When ordered PtSSe<sub>0.6</sub>Te<sub>0.4</sub> [P3m1] is calculated with r2SCAN, the DOS within ~0.4 eV of E<sub>F</sub> is 0.248 states/eV per atom. When Lu<sub>5</sub>Si<sub>3</sub> [P6<sub>3</sub>/mcm] is calculated with HLE17, the DOS within ~0.4 eV of E<sub>F</sub> is 0.431 states/eV per atom. We ran rVV10 on Pb<sub>2</sub>TiRuO<sub>6</sub> [Pm] and found that its mean atomic volume is 14 Å³ per atom. We ran r2SCAN+rVV10 on a neutral Rb vacancy in Rb2Na3Br5 [C2/m] (30-atom cell) and found that its calculated largest gap near E<sub>F</sub> is 4.616 eV and its calculated energy gap between occupied and unoccupied states is 0.000 eV. When a neutral Te vacancy in TiPd9Te2 [P4/mmm] (24-atom cell) is calculated with r2SCAN, the average outward relaxation of the first-neighbor shell around the defect is -0.044 Å and the maximum host-atom displacement is 0.273 Å. When a (110)-oriented CaScAu<sub>4</sub> surface [P4/mmm] (slab thickness = 10.1 Å) is calculated with WC, the calculated bandgap energy is 0.0 eV. When Ir<sub>8</sub>Ni [I4/mmm] is calculated with r2SCAN, the cell parameter a is 8.106 Å, the c lattice constant is 3.825 Å, the D<sub>calc</sub> is 21.10 g cm⁻³, the mean nearest-neighbour distance is 2.698 Å and the closest atom–atom distance is 2.698 Å. We ran r2SCAN on a neutral vacancy on the P sublattice (VP) (site 4 of 5) in B<sub>6</sub>P<sub>5</sub>As [Cm] (24-site supercell, all Δμ = 0 relative to the elemental phases) (remark: doubtful: the cell, or its vacuum, may be too small for this result) and found that its defect formation enthalpy ΔH<sub>f</sub> is 4.7 eV. When CrIr<sub>3</sub> [P6<sub>3</sub>/mmc] is calculated with r2SCAN, the mean atomic volume is 14 Å³ per atom. We ran SevenNet-l3i5 (machine-learned potential) on IrRh3P8 [P1] and found that its E<sub>form</sub> is -0.7 eV/atom. We ran PBEsol on substitutional Ag on the Pd site (AgPd) (12-fold site) in Pd<sub>5</sub>InGe [P4/mmm] (on 1 of 20 sublattice sites) and found that its DOS within ~0.4 eV of E<sub>F</sub> is 0.314 states/eV per atom. When a (0001) slab of HfTa<sub>2</sub>Nb<sub>2</sub> (ca. 10 Å thick, in the ordered crystal's own setting, outermost Ta sites occupied by Ti) is calculated with PBEsol+DMFT, the long-time d-shell moment in the paramagnet (maximum over sites) is 0.565 μ_B, the largest instantaneous d-shell magnetic moment is 1.796 μ_B and the mass enhancement m*/m is 1.245. When a neutral vacancy on the Nb sublattice (VNb) (site 3 of 5) in ordered Ta<sub>0.125</sub>Nb<sub>0.875</sub>As<sub>0.125</sub>P<sub>0.875</sub> [P2] (32-site supercell, all Δμ = 0 relative to the elemental phases) is calculated with r2SCAN+SOC (remark: doubtful: it includes the strain energy of another functional's geometry), the defect formation enthalpy ΔH<sub>f</sub> is 4.4 eV. When Ni substituting for Pd in SrCa2YPd [P2/m] (1 in 6) is calculated with PBEsol, the DOS within ~0.4 eV of E<sub>F</sub> is 0.870 states/eV per atom. When a (100)-oriented SrPtCuAs<sub>2</sub> surface [P4/nmm] (slab thickness = 6.5 Å) is calculated with N12 (remark: doubtful: it includes the strain energy of another functional's geometry), the E<sub>surf</sub> is 0.8 J m-2. We ran HSE06+D3 on a two-dimensional crystal of InAlS<sub>3</sub> [Cmc2<sub>1</sub>] (3-layer stack) and found that its mean nearest-neighbour distance is 2.306 Å, its thickness t measured between outermost atomic centres is 26.73 Å and its average spacing between neighboring layers is 9.802 Å. When CdZn4Se4Te [Imm2] is calculated with HSE06, the cell parameter a is 4.141 Å, the length of lattice vector b is 4.159 Å, the c lattice constant is 29.45 Å, the D<sub>calc</sub> is 5.353 g cm⁻³, the mean nearest-neighbour distance is 2.517 Å and the closest atom–atom distance is 2.485 Å. When substitutional Zn on the In site (ZnIn) in Sc<sub>2</sub>InC [R-3m] (on 1 of 7 sublattice sites) is calculated with r2SCAN, the DOS within ~0.4 eV of E<sub>F</sub> is 0.462 states/eV per atom. We ran rev-vdW-DF2 on a (100)-oriented Sc<sub>2</sub>Ru<sub>3</sub>Al surface [Cmmm] (slab thickness = 10.8 Å) and found that its DOS within ~0.2 eV of E<sub>F</sub> is 0.957 states/eV per atom. When a (110)-oriented RhSn<sub>4</sub> surface [I4<sub>1</sub>/acd] (slab thickness = 4.4 Å) is calculated with PBEsol, the E<sub>surf</sub> is 0.8 J m-2. When Sc<sub>3</sub>Rh<sub>4</sub>Cu [R-3m] is calculated with HSE06, the DOS within ~0.2 eV of E<sub>F</sub> is 0.303 states/eV per atom. We ran r2SCAN on substitutional As on the Al site (AsAl) in MoSi2-type Au<sub>2</sub>Al (on 1 of 9 sublattice sites) and found that its cell parameter a is 3.386 Å, its c lattice constant is 8.705 Å, its average bond length at the dopant site (14 nearest neighbors) is 3.007 Å and its volume change per atom is 1.580 %. When a (100)-oriented ordered Hg<sub>0.5</sub>Zn<sub>0.5</sub>Se<sub>0.5</sub>Te<sub>0.5</sub> surface [Pmn2<sub>1</sub>] (slab thickness = 8.5 Å) is calculated with optPBE-vdW, the EA is 4.4 eV. We ran HISS on a (11-20)-oriented BaLaNO surface [R3m] (slab thickness = 9.4 Å) and found that its calculated smallest direct gap is 1.812 eV.